Calculated properties

With r²SCAN, we obtain for a regular Si-O bond near the interface of SiO2 on relaxed Si0.25Ge0.75(001) (2.1 Å into the amorphous SiO2 from interface 1, total charge 0, reaction: among the atoms of Si-O + H2, a step that breaks Si-O and H-H and forms Si-H and O-H) (remark: one path at one site in one model; a more direct path may be much lower; not checked against measurements) an apparent activation energy relative to the separated neutral site and gas-phase H2 of 3.07 eV.

Calculations on regular Al–O bond near the interface between amorphous SiO2 and amorphous Al2O3 on top of it (0.1 Å into the amorphous Al2O3 from interface 2, total charge 0, reaction: Al-O + H2 → Al-H + H-O) with HISS (remark: one path at one site in one model; the bonds that change differ from those named; more than one step, with one saddle converged; not checked against measurements) yield an apparent activation energy relative to the separated neutral site and gas-phase H2 of 2.61 eV.

Calculations on an O vacancy near the interface of Al2SiO5 on GaN(0001) (0.8 Å into the amorphous Al2SiO5 from interface 1, the Ga face, (0001), of GaN against Al2SiO5, total charge 0, reaction: the O vacancy + H2 → 2 H on its cations) with r²SCAN+rVV10 (remark: one path at one site in one model; not checked against measurements) yield an apparent activation energy relative to the separated neutral site and gas-phase H2 of 1.20 eV and an energy of the reaction-path end point relative to the neutral site and H2 at infinite separation of 0.04 eV.

Calculations on a regular Hf–O bond near the HfO2/In-terminated InAs(001) interface (3.2 Å into the amorphous HfO2 from interface 1, the upper cation-terminated (001) face of InAs against HfO2, total charge 0, reaction: among the atoms of Hf-O + H2, a step that breaks In-O, In-O, O-Hf, O-Hf, Hf-O and H-H and forms In-O, In-H, O-Hf, O-H, O-Hf, Hf-O and Hf-O) with r²SCAN+rVV10 (remark: one path at one site in one model; a more direct path may be much lower; not checked against measurements) yield an apparent activation energy relative to the separated neutral site and gas-phase H2 of 1.04 eV.